First-principles data

With N12-SX, we obtain for AlGaBP3 (P3m1) a calculated largest energy gap near the Fermi level of 1.781 eV and a calculated highest occupied to lowest unoccupied eigenvalue gap of 1.781 eV. Calculations on the (11-20) surface of YCo2Zn (R3m) (8.0 Å film) with DFT (r2SCAN) (remark: doubtful) yield a work function Φ of 3.95 eV.